First-principles data

MACE-MPA-0 (machine-learned potential) predicts that CaScCu2Ge2 in P-3m1 has an elastic constant C44 of 35.53 GPa, a Poisson's ratio (Hill average) of 0.228, a longitudinal speed of sound in a polycrystal of 4.892 km/s, a transverse speed of sound in a polycrystal of 2.905 km/s and an elastic Debye temperature of 361.4 K.

PET-MAD-S 1.6 (machine-learned potential) gives MgLaAuGe2 (magnesium lanthanum gold germanide) in I-4m2 an elastic constant C44 of 36.46 GPa, a Poisson's ratio (Hill average) of 0.283, a longitudinal speed of sound in a polycrystal of 4.004 km/s, a transverse speed of sound in a polycrystal of 2.201 km/s and an elastic Debye temperature of 264.1 K.

EAM (force field) predicts that the Ni-Pt-Pd compound Ni2PtPd in P4/mmm has an elastic constant C44 of 88.72 GPa, a Poisson's ratio (Hill average) of 0.373, a longitudinal speed of sound in a polycrystal of 4.463 km/s, a transverse speed of sound in a polycrystal of 2.008 km/s and an elastic Debye temperature of 288.5 K.

SevenNet-l3i5 (machine-learned potential) gives the Fe-Co-Mn compound FeCo4Mn in P3m1 an elastic constant C44 of 98.34 GPa, a Poisson's ratio (Hill average) of 0.225, a longitudinal speed of sound in a polycrystal of 5.599 km/s, a transverse speed of sound in a polycrystal of 3.335 km/s and an elastic Debye temperature of 501.9 K.

DFT (PBEsol) predicts that CuIn3P2S2 in P-4m2 has an elastic constant C44 of 36.81 GPa, a Poisson's ratio (Hill average) of 0.324, a longitudinal speed of sound in a polycrystal of 4.718 km/s, a transverse speed of sound in a polycrystal of 2.409 km/s and an elastic Debye temperature of 282.3 K.

SevenNet-l3i5 (machine-learned potential) predicts that Zr2NbMoC3 in R3m has an elastic constant C44 of 69.55 GPa, a Poisson's ratio (Hill average) of 0.314, a longitudinal speed of sound in a polycrystal of 6.468 km/s, a transverse speed of sound in a polycrystal of 3.369 km/s and an elastic Debye temperature of 471.6 K.

PET-OMat-S (machine-learned potential) gives MnAuGa in P63/mmc an elastic constant C44 of 22.28 GPa, a Poisson's ratio (Hill average) of 0.361, a longitudinal speed of sound in a polycrystal of 3.517 km/s, a transverse speed of sound in a polycrystal of 1.642 km/s and an elastic Debye temperature of 217.5 K.

DFT (PBEsol) gives Cd2HgSTe2 in P3m1 an elastic constant C44 of 12.55 GPa, a Poisson's ratio (Hill average) of 0.360, a longitudinal speed of sound in a polycrystal of 3.177 km/s, a transverse speed of sound in a polycrystal of 1.486 km/s and an elastic Debye temperature of 158.7 K.